Computed values

| Compound | Space group | Theory | Result |
|---|---|---|---|
| C26H34I2N6Ni | P-1 | r²SCAN+rVV10 | per-atom electron population of the occupied C(2p) states 2.9; VBM-referenced center of mass of the occupied C 2p partial DOS -5.78 eV; per-atom electron population of the occupied I(5p) states 5.4; VBM-referenced center of mass of the occupied I 5p partial DOS -1.82 eV |
| Nb₁₄RhPd | Cmmm, orthorhombic | r²SCAN | volume per atom 17.5 Å3/atom |
| NiPd₂As₂ | Ibam, orthorhombic | r²SCAN | interband part of Im ε(ω) at a photon energy of 3 eV 14; interband part of Im ε(ω) at a photon energy of 5 eV 6.7 |
| LaPtAg | Pmma, orthorhombic | r²SCAN | N_5d(EF) of La in states/(eV·La atom) 0.93; N_4f(EF) of La in states/(eV·La atom) 0.094; N_5d(EF) of Pt in states/(eV·Pt atom) 0.19; N_4d(EF) of Ag in states/(eV·Ag atom) 0.033 |